First-principles data

Compound, Space group, Functional, Computed bandgap energy [eV]
NaAlTe2, "I4/mcm, #140", HSEsol, 1.92